Simulation summary

PBE0-D3(BJ)//ωB97X-D3(BJ) predicts that the gas-phase ion-pair formation e⁻ + BMe2(NMe3) → BMe2⁻ + NMe3⁺ + e⁻ (remark: not checked against measurements) has a thermochemical onset at 0 K of 8.72 eV.

CCSD(T)//ωB97X-D3(BJ) predicts that the gas-phase dissociative electron attachment e⁻ + SiH2ClI → SiHClI + H⁻ (remark: not checked against measurements) has a thermochemical onset at 0 K of 3.08 eV.

B2GP-PLYP-D3(BJ)//ωB97X-D3(BJ) predicts that the gas-phase dissociative electron attachment e⁻ + BMe(NMe2) → BMe + NMe2⁻ (remark: not checked against measurements) has a thermochemical onset at 0 K of 3.75 eV.

r2SCAN-D4//ωB97X-D3(BJ) gives the gas-phase dissociative ionization e⁻ + SiH(NsBu2) → SiH⁺ + NsBu2 + 2 e⁻ (remark: not checked against measurements) a thermochemical onset at 0 K of 11.94 eV.

r2SCAN-D4//ωB97X-D3(BJ) predicts that the gas-phase dissociative electron attachment e⁻ + GeH2(OMe2) → GeH2⁻ + Me2O (remark: not checked against measurements) has a thermochemical onset at 0 K of -0.53 eV.

ωB97M-V//ωB97X-D3(BJ) predicts that the gas-phase dissociative ionization e⁻ + Hf(NH2)(NMe2) → Hf(NMe2)⁺ + NH2 + 2 e⁻ (remark: not checked against measurements) has a thermochemical onset at 0 K of 10.31 eV.

r2SCAN-D4//ωB97X-D3(BJ) gives the gas-phase dissociative electron attachment e⁻ + YCl2(OiPr) → YCl2⁻ + OiPr (remark: not checked against measurements) a thermochemical onset at 0 K of 3.75 eV.

r2SCAN-D4//ωB97X-D3(BJ) predicts that the gas-phase dissociative electron attachment e⁻ + (SiMe2OMe)2O → CH3Si(O)(CH3)OSi(CH3)2OCH3 + CH3⁻ (parent molecule: 1,3-dimethoxytetramethyldisiloxane) (remark: not checked against measurements) has a thermochemical onset at 0 K of 3.75 eV.

ωB97M-V//ωB97X-D3(BJ) predicts that the gas-phase ion-pair formation e⁻ + AlH2(NHMe) → AlH2⁻ + NHMe⁺ (rearranged) + e⁻ (remark: not checked against measurements) has a thermochemical onset at 0 K of 9.22 eV.

ωB97M-V//ωB97X-D3(BJ) predicts that the gas-phase ion-pair dissociation e⁻ + GeI3 → GeI2⁺ + I⁻ + e⁻ (remark: not checked against measurements) has a thermochemical onset at 0 K of 7.00 eV.

r2SCAN-D4//ωB97X-D3(BJ) predicts that the gas-phase dissociative ionization e⁻ + GeHEt → GeEt + H⁺ + 2 e⁻ (remark: not checked against measurements) has a thermochemical onset at 0 K of 16.44 eV.

B2GP-PLYP-D3(BJ)//ωB97X-D3(BJ) predicts that the gas-phase dissociative ionization e⁻ + AlMe2(dmp) → AlMe(dmp) + CH3⁺ + 2 e⁻ (dmp: 3-dimethylaminopropyl) (remark: not checked against measurements) has a thermochemical onset at 0 K of 13.37 eV.